Compound, System, Functional, Remark, Result
adsorbed CH3NH2 on Si–Ti-terminated C54-TiSi2(131) (lattice constants ordered a < b < c), -, optB88-vdW//rev-vdW-DF2, the same calculation in rev-vdW-DF2 missed its lab check on binding energies, "ΔG_ads (harmonic approximation, 200 °C, 10 Pa) -0.44 eV; ΔG_ads (harmonic approximation, 300 °C, 10 Pa) -0.20 eV; ΔG_ads (harmonic approximation, 400 °C, 10 Pa) 0.03 eV"
amorphous InGaZnO4, "O atom (bonded to 3 Ga; 2.55 Å from the defect) at an O vacancy holding one H (charge -1; as H on metal; the missing O was bonded to 1 In, 1 Ga and 1 Zn; nearest metals In at 1.6 Å, Ga at 1.7 Å, Zn at 2.5 Å, Zn at 2.7 Å and Ga at 3.7 Å)", LAK on r2SCAN geometries, "such values missed their lab check; a learned potential made the glass; metals trap two of the electrons, and in HSE06 such forms are almost never as stable as charge +1", ¹⁷O quadrupolar coupling constant C_Q 5.33 MHz
product complex of the gas-phase silylation Mo((CH3)3CN)2(N(CH3)2)2 + Si2H6 → Mo((CH3)3CN)2(N(CH3)2)(SiH3) + SiH3N(CH3)2, spin-zero state, ωB97X-D3(BJ), -, entropy relative to the separated reactants at 298 K and 1 bar -229.0 J/(mol K); length of the additional N-Si bond between the two reactants 2.01 Å; Mayer bond order of the extra nitrogen–silicon bond connecting the two reactant fragments 0.56; Hirshfeld group charge Q of the atoms originating from the first reactant 0.27 e
single Co adatom on clean NiAl(110), unreacted with the surface, RPBE, the same calculation in r2SCAN+rVV10 missed its lab check, energy required to remove the adatom from the surface to vacuum as a free atom 2.95 eV
gaseous Si(CF3)Cl3, name: trichloro(trifluoromethyl)silane, binary-encounter-Bethe (BEB) theory on Hartree-Fock orbitals with an ωB97M-V threshold, not checked against measurements, electron collisional ionisation rate coefficient in a Maxwellian plasma with kT_e = 2 eV 9.9e-17 m³/s; electron collisional ionisation rate coefficient in a Maxwellian plasma with kT_e = 3 eV 1.3e-15 m³/s; electron collisional ionisation rate coefficient in a Maxwellian plasma with kT_e = 5 eV 1.2e-14 m³/s; electron collisional ionisation rate coefficient in a Maxwellian plasma with kT_e = 10 eV 7.7e-14 m³/s
the reaction CO* → C* + O* on Ru(10-15), -, r2SCAN+rVV10//rev-vdW-DF2, the same calculation in rev-vdW-DF2 missed its lab check, "E_TS − E_IS, with the adsorbed reactant as initial state 0.94 eV; transition-state energy referenced to the vapor-phase reactant -1.46 eV"
the gas-phase ligand exchange Rh(CH2CHCH2)3 + SiH2I2 → Rh(CH2CHCH2)2I + SiH2ICH2CHCH2, -, transition-state theory with Eckart tunneling on PBE0-D3(BJ)//ωB97X-D3(BJ), not checked against measurements, log10(k_∞/cm³ molecule⁻¹ s⁻¹) at 100 °C -18.8; log10(k_∞/cm³ molecule⁻¹ s⁻¹) at 200 °C -18.3; log10(k_∞/cm³ molecule⁻¹ s⁻¹) at 300 °C -17.9; log10(k_∞/cm³ molecule⁻¹ s⁻¹) at 400 °C -17.6
amorphous In-Ga oxide (In:Ga = 2:1), "O atom (bonded to 3 In and 1 Ga; 3.51 Å from the defect) at an O vacancy holding one H (charge +1; as H on metal; the missing O was bonded to 2 In and 1 Ga; nearest metals In at 2.0 Å, In at 2.1 Å, Ga at 2.8 Å, In at 3.1 Å and Ga at 3.2 Å)", LAK on r2SCAN geometries, such values missed their lab check; a learned potential made the glass; includes a lasting rearrangement of the glass, ¹⁷O quadrupolar coupling constant C_Q -2.85 MHz
H:Si(111) surface, "reaction Si2H6(g) + H* → Si2H5* + H2(g) (exchange with a surface group; the molecule's Si atom gives one of its own H atoms to the leaving group, and takes the surface's) at a surface Si atom, A_cell = 1.15 nm²", rev-vdW-DF2//r2SCAN+rVV10, not checked against measurements, forward barrier from the adsorbed state 2.04 eV; TS energy relative to isolated reactants 1.79 eV; ΔE‡_rev (adsorbed products → TS) 2.23 eV; effective barrier with desorption included (largest climb from any state to a later one along the reaction path) 2.04 eV
AlN(0001) slab in which three of every four top aluminum atoms carry NH2 and the fourth carries NH3, "reaction N-H* + butanal → N-(butanal·H)*, 1.00 nm² supercell, gas pressure 10 Pa", transition-state theory on HSE06-D3(BJ)//r2SCAN+rVV10, "r2SCAN+rVV10 missed its lab check on sticking probabilities; a lower, reacted state exists; the polar slab has an unscreened field", "Arrhenius activation energy for reaction from the adsorbed state (250 °C) 0.73 eV; decadic logarithm of the rate coefficient in s⁻¹ for reaction out of the adsorbed state at 250 °C 3.6; log10 of the back-reaction rate constant in s⁻¹ at 250 °C 10.6; base-10 logarithm of the per-site forward rate in s⁻¹ at 250 °C, assuming no reverse reaction -5.0"
metallic rhodium, "Rh-vacancy-assisted migration of Rh-site Pt, path: the lowest for long-range travel", RPBE, a rival form or path lies close; the same calculation in PBEsol missed its lab check, "migration volume (positive if pressure raises the barrier) 3.2 Å³; rate of change of the diffusion barrier with equibiaxial tensile strain in the (111) plane, lowest value over orientations -83 meV/%; dE_m/dε for in-plane biaxial strain, (111) plane (ε > 0 in tension, max. over orientations) -57 meV/%; minimum strain derivative of the migration barrier over orientations, uniaxial stress along [100] (tensile strain positive) -121 meV/%; max. dE_m/dε over orientations (uniaxial stress ∥ [100], tensile ε > 0) 32 meV/%"
the reaction Ir(cod)* → Ir* + cod* on Ir(211), "cod: 1,5-cyclooctadiene", r2SCAN+rVV10//rev-vdW-DF2, this method puts whole depositions too far uphill, ΔE of reaction with adsorbates at infinite separation 0.09 eV